Calculated properties

- alpha-GaN, Mn-Be pair (Mn(Ga)–Beᵢ), charge +1, spin 5/2, about Cs symmetry, nucleus: Ga with 4 N at 1.91 to 2.00 Å and 1 Be at 2.61 Å, 3.49 Å from the atom with the most spin, mean of 2 alike: HSE06 (remark: the isotropic part lacks core polarization) principal ⁶⁹Ga hyperfine value (smallest in size) 5.27 MHz, principal ⁶⁹Ga hyperfine value (middle in size) 5.70 MHz, principal ⁶⁹Ga hyperfine value (largest in size) 7.31 MHz